Within DFT-r2SCAN, 2H beta-GaSe is found to have a computed Kane energy EP of the lowest direct interband transition of 3.23 eV and a computed absorption onset offset E_onset − Eg of 0.68 eV. orthorhombic Ba1 Cu1 S3 Y1 (Cmcm) was studied in DFT-r2SCAN, where its computed Kane energy EP of the lowest direct interband transition equals 0.01 eV. Within r2SCAN+rVV10, Cs2BeGeSe4 (Fddd) is found to have a computed Kane energy EP of the lowest direct interband transition of 0.01 eV. orthorhombic Br1 O1 Sb1 (Pcca) was studied in DFT-r2SCAN, where its computed Kane energy EP of the lowest direct interband transition equals 0.00 eV.